Simulation summary

When the first reaction intermediate formed when the HF2⁻ ion cleaves the W-O bond of WO2(OH)-OWO2OH (a model cluster for WO3) in aqueous solution (1 further explicit water, etchant at 1 mol/L, a path on which the metal first binds the new group; at this point: with the bond whole and a new group other than water on the metal) is calculated with ωB97M-V/SMD//B3LYP-D4, the WBI(W–O_leaving) is 0.71, the IAO charge on the central W atom is 2.10 e, the charge of the departing O atom in the intrinsic atomic orbital basis is -0.83 e and the Wiberg index of the W–F bond just formed is 0.60.